DFT results

We ran r2SCAN+rVV10 on NbSe3 (P21/m) and found that its net moment is 0.00 μB per atom.